SrAg (Pnma) / r2SCAN meta-GGA / bare intraband plasma frequency ħω_p: 3.75 eV / lowest unscreened intraband plasma energy over electric-field directions: 3.12 eV / lowest plasmon energy: 4.29 eV / transparency bandwidth above the plasmon resonance: 0.00 eV / plasmonic figure of merit −ε′/ε″ at 633 nm: 0.90 / α<sub>s</sub> (opaque sample): 33 %
Sc<sub>3</sub>CuGa<sub>2</sub> (P4/mmm, tetragonal) / r2SCAN meta-GGA / bare intraband plasma frequency ħω_p: 3.46 eV / lowest unscreened intraband plasma energy over electric-field directions: 3.04 eV / lowest plasmon energy: 13.95 eV / α<sub>s</sub> (opaque sample): 46 % / fraction of daylight transmitted by a 10-nm-thick film: 22 % / width of the hyperbolic region: 0.00 eV
1T-RhTe<sub>2</sub> / r2SCAN+rVV10 / bare intraband plasma frequency ħω_p: 5.32 eV / lowest unscreened intraband plasma energy over electric-field directions: 4.31 eV / lowest plasmon energy: 19.30 eV / plasmonic figure of merit −ε′/ε″ at 633 nm: 0.00 / α<sub>s</sub> (opaque sample): 41 % / fraction of daylight transmitted by a 10-nm-thick film: 22 %
Sc<sub>2</sub>AsO<sub>2</sub> (I4/mmm, tetragonal) / r2SCAN meta-GGA / bare intraband plasma frequency ħω_p: 4.95 eV / lowest unscreened intraband plasma energy over electric-field directions: 0.44 eV / lowest plasmon energy: 2.20 eV / transparency bandwidth above the plasmon resonance: 0.34 eV / α<sub>s</sub> (opaque sample): 47 % / fraction of daylight transmitted by a 10-nm-thick film: 93 %